DFT results

According to HSE06 on r²SCAN geometries, a Ga atom (bonded to 4 O; 2.96 Å from the defect) at an O vacancy (charge +2; the missing O was bonded to 1 Ga and 2 Zn; nearest metals Zn at 2.3 Å, Zn at 2.4 Å, Zn at 2.9 Å, Ga at 3.0 Å and Ga at 3.1 Å) in amorphous In-Ga-Zn oxide (In:Ga:Zn = 1:3:6) (remark: such values missed their lab check; a learned potential made the glass; includes a lasting rearrangement of the glass) has a ⁷¹Ga NMR quadrupolar coupling parameter C_Q of 9.1 MHz.

At the r²SCAN+rVV10//rev-vdW-DF2 level, SiBr2I2(ads) → SiBrI2(ads) + Br(ads) on HfSi(210) (Si termination, b < c < a setting) (remark: the same calculation in rev-vdW-DF2 missed its lab check; it probably has a faster way to split) shows an E_a,app (from the gas-phase reactant) of -2.84 eV.

At the r2SCAN level, Bi replacing B in ZrB2 (space group P6/mmm, hexagonal) (chemical-potential range limited by precipitation of the pure elements or by vacancies forming spontaneously, without other compounds as competing phases) (remark: not checked against measurements; may not be converged with the cell's size) shows a dissolution energy of Bi from bulk Bi (Zr-rich) of 8.43 eV and a dissolution energy of Bi from bulk Bi (B-rich) of 10.03 eV.

At the PBEsol on r²SCAN geometries level, Hf at an W site in a-WSi2 (site average) (remark: not checked against measurements; a learned potential made the glass; other atoms move most in some hops; only 2 sites gave a value; sites were chosen for an easy hop of the host's atom) shows a difference in vacancy-mediated diffusion activation energy from W self-diffusion, taken as barrier difference less vacancy binding energy of -1.43 eV.

According to rev-vdW-DF2, WS2 (space group P63/mmc, hexagonal) (2H structure, (10-10)[-12-10] shear strain applied, other strain components free to relax) has a true (Cauchy) shear stress when sheared by 1.4% of 1.32 GPa, a true (Cauchy) shear stress when sheared by 3.5% of 3.26 GPa, a true (Cauchy) shear stress when sheared by 7% of 6.28 GPa and a true (Cauchy) shear stress when sheared by 10.5% of 8.85 GPa.

At the harmonic transition-state theory on r²SCAN+rVV10//rev-vdW-DF2 level, the elementary step CH3N(CH3)CH2CH(O)N(CH3)CH3* + * → CH3N(CH3)CH2CHN(CH3)CH3* + O* on Co(0001) (remark: the same calculation in rev-vdW-DF2 missed its lab check on barriers) shows a log10 k_f(200 °C) in s⁻¹ of 5.3, a log10 k_f(300 °C) in s⁻¹ of 6.8, a log10 k_f(400 °C) in s⁻¹ of 7.8 and a log10 of the reverse rate constant in s⁻¹ at 300 °C, per site at unit coverages of 5.2.

According to r2SCAN, an oxygen vacancy near the a-SiO2/β-Ga2O3(010) interface (0.4 Å into the amorphous SiO2 from interface 1, at a site bonded to 2 Ga + 1 Si, Fermi level at the VBM of β-Ga2O3, against O2 molecules) (remark: one site in one model; not converged with the cell's size; not checked against measurements) has a formation energy (q = +2) of 0.25 eV and a formation energy (q = +1) of 3.00 eV.

According to r2SCAN, an extra In atom in amorphous WO3 (charge +3, mean over cells' lowest sites) (remark: this method missed its lab check; a learned potential made the glass) has a nearest-neighbor distance of In of 2.06 Å.